DFT results

compound	space group	system	theory	result
MgSnSb2	Ima2	-	PBE	crystallographic density Dx 5.809 g/cm^3; nearest-neighbor distance averaged over all atoms 2.989 angstrom; unit-cell edge length a 6.266 angstrom; b-axis length 8.374 angstrom; c 8.423 angstrom; Sb-site bond distance averaged over the first neighbor shell 3.058 angstrom
Al3GaBi4	P-43m	-0.5% biaxial strain in the (001) plane	PBEsol	crystallographic density Dx 6.439 g/cm^3; nearest-neighbor distance averaged over all atoms 2.742 angstrom; minimum distance from Al to its nearest neighbors 2.745 angstrom; longest Al–X distance (X = first-shell neighbor) 2.745 angstrom; strain perpendicular to the (001) plane 0.610 %